Computed values

bilayer of WSSe (S-W-Se from the bottom) in AbA CbC stacking, registry given bottom first, anions in caps; optB86b-vdW (remark: not checked against measurements); out-of-plane potential difference (top minus bottom, in vacuum): 1361.7 mV; interlayer C-mode frequency (rigid-layer approximation): 11.1 1/cm; interlayer breathing mode frequency in the rigid-layer approximation: 24.9 1/cm
a 5-layer stack of MoS2 in AbA BcB CaC AcA CbC stacking, sites lettered from the bottom, anions in capitals; HSE06-D3(BJ) on r2SCAN+rVV10 geometries (remark: not checked against measurements); out-of-plane potential difference (top minus bottom, in vacuum): -153.6 mV; out-of-plane 2D polarization (positive upward): -1.360 pC/m
antiparallel MoS$_{2}$/WS$_{2}$ van der Waals bilayer with stacking sequence AbA/CbC (bottom layer first), stacking notation starts at the bottom, capitals mark anions, common in-plane lattice imposed on the layers; optB86b-vdW (remark: not checked against measurements); out-of-plane potential difference (top minus bottom, in vacuum): 33.3 mV; interlayer C-mode frequency (rigid-layer approximation): 14.8 1/cm; interlayer breathing mode frequency in the rigid-layer approximation: 30.6 1/cm
MoSSe/WSe$_{2}$ heterobilayer with AbA CaC stacking (MoSSe on top, S-Mo-Se from bottom to top), stacking notation starts at the bottom, capitals mark anions, common in-plane lattice imposed on the layers; optB86b-vdW (remark: not checked against measurements); out-of-plane potential difference (top minus bottom, in vacuum): 658.7 mV; interlayer C-mode frequency (rigid-layer approximation): 16.1 1/cm; interlayer breathing mode frequency in the rigid-layer approximation: 28.9 1/cm